H4CuBO4Cl (P4/n, #85), neutral Cl on the Cu site, periodic cell with 44 atoms; PBEsol+SOC; largest local spin magnetic moment μ_spin 0.689 Bohr magnetons; highest atom-resolved orbital moment m_L in absolute value 0.122 Bohr magnetons
α-PbO2-type SnO2 (Pbcn), Ca substituting for Sn, 1 in 8; r2SCAN+rVV10; substitution energy E_sub 2.15 eV
RbBr4 (P1, #1), I incorporated on the Br sublattice (site 1 of 8), substituted fraction x = 1/24; r2SCAN+SOC; substitution energy E_sub 0.21 eV
SrAgCuSi2 (I-4m2, #119), Zn incorporated on the Si sublattice, substituted fraction x = 1/10; r²SCAN; substitution energy E_sub 0.50 eV
NbSnPtS6 (P3m1), neutral Sn interstitial, 36-atom cell; r2SCAN+rVV10; electronic DOS in a window of about ±0.4 eV centered on the Fermi energy 0.226 states/eV per atom
V3C2 (R-3c, #167), neutral C-site vacancy, periodic cell with 40 atoms; HSE06; electronic DOS in a window of about ±0.4 eV centered on the Fermi energy 0.389 states/eV per atom
inverse spinel Fe3O4, Zr incorporated on the Fe sublattice (4-fold site), substituted fraction x = 1/12; AM05; electronic DOS in a window of about ±0.4 eV centered on the Fermi energy 0.806 states/eV per atom; spin polarization ratio near the Fermi energy -42.76 %; net spin magnetisation per cell 48.95 Bohr magnetons; largest local spin magnetic moment μ_spin 3.922 Bohr magnetons
Rb2TaF2Br4(110) surface (C2/m, #12), 17.8 Å thin film; HSE06 (remark: doubtful: it includes the strain energy of another functional's geometry); E_surf 0.04 J/m2
BaPt3As(100) surface (Cmcm, #63), 12.7 Å thin film; HSE12s (remark: doubtful: it includes the strain energy of another functional's geometry); E_surf 0.83 J/m2
HfZrPd4In2(11-20) surface (P-6m2, #187), 6.7 Å thin film; r²SCAN; vacuum work function 4.43 eV
Pd3NiSe8 (C2/m), sheet, 1 layer; r2SCAN+D3(BJ); cleavage energy 0.57 J/m2
RhCo2Ni2Al5 (P4/mmm, #123); PBEsol+SOC; electronic DOS in a window of about ±0.2 eV centered on the Fermi energy 0.585 states/eV per atom; largest local spin magnetic moment μ_spin 0.001 Bohr magnetons
MnCu4S5 (I-4), (100) surface, 8.1 Å film; PBEsol; magnetic moment per atom 0.10 μB per atom
RuRh7Pt4 (P-3m1, #164); HISS; electronic DOS in a window of about ±0.4 eV centered on the Fermi energy 0.876 states/eV per atom
LaHg2(11-20) surface (P6/mmm, #191), 7.5 Å thin film; r²SCAN; vacuum work function 3.83 eV
RhNbO4(001) surface (P2/c, #13), 7.7 Å thin film; HISS; electron affinity (EA) 4.93 eV
Rh2Sn3(11-20) surface (P63/mmc, #194), 4.2 Å thin film; HSE12s; electronic DOS in a window of about ±0.2 eV centered on the Fermi energy 0.707 states/eV per atom
RuPS(100) surface (P21/c, #14), 5.3 Å thin film; LDA; electron affinity (EA) 5.12 eV
TiMnPd14 (P4/mmm, #123), neutral H interstitial, periodic cell with 32 atoms; r²SCAN; maximum change in position of a host atom 0.046 angstrom
YHfB4 (P-3m1, #164), Ti incorporated on the Hf sublattice, substituted fraction x = 1/9; PET-OMat-S (machine-learned potential); substitution energy E_sub 0.32 eV
MoAs (P-6m2, #187); HSE06; theoretical VBM–CBM gap 0.00 eV
AlB2 (P6/mmm, #191), Au incorporated on the Al sublattice, 6.25% Au-doped; r²SCAN; a-axis lattice constant 3.007 angstrom; cell length c 3.298 angstrom; doped-site bond distance d_avg, averaged over the 12 nearest neighbours 2.471 angstrom; volume change per atom 1.930 %
SrAuAs(11-20) surface (P-6m2, #187), 4.4 Å thin film; r2SCAN+SOC; electron affinity (EA) 2.93 eV
Ca2Au2PSb (P3m1, #156); PET-OMat-S (machine-learned potential); single-crystal elastic constant C44 22.17 GPa; Poisson's ratio (Hill) 0.298; v_L (polycrystal) 3.466 km/s; speed of sound (shear waves, polycrystal) 1.860 km/s; Debye temperature from elastic wave velocities 215.4 K
YbPtGe(001) surface (Pnma, #62), 7.4 Å thin film; TM; electronic DOS in a window of about ±0.2 eV centered on the Fermi energy 0.760 states/eV per atom
Hf2SeTe3 (Pm, #6), nanosheet, 1 ML; r2SCAN+D3(BJ); electron affinity (EA) 4.83 eV
Ga6AlAs7 (Imm2), neutral Ga-on-As antisite (site 3 of 4), 28-atom cell, from the pure elements; r2SCAN+D3(BJ) (remark: doubtful: it includes the strain energy of another functional's geometry); formation energy E_f 2.36 eV
NbRuNiAl (F-43m, #216); SG4; electronic DOS in a window of about ±0.2 eV centered on the Fermi energy 0.981 states/eV per atom; mean magnitude of the group velocity on the Fermi surface 2.869 10⁵ m/s; VRH shear modulus G 39.24 GPa; VRH-averaged elastic modulus E 111.0 GPa; single-crystal elastic constant C11 227.3 GPa; single-crystal elastic constant C12 212.9 GPa
K2NiF4-type Ca2SiO4 (I4/mmm), (100) surface, 8.9 Å film; SG4; ionization potential (IP) 3.96 eV
CuAl8 (I4/mmm, #139); PBEsol; wavenumber of the lowest-lying optical phonon at the Brillouin zone centre (negative if imaginary) 85.90 cm^-1
Cs2Ga2As2O (C2/m, #12); PBEsol (remark: without LO-TO splitting); ω_max(Γ) 617 cm^-1
K4LiCuAsSb (Cm, #8); PBEsol; heat of formation -0.39 eV/atom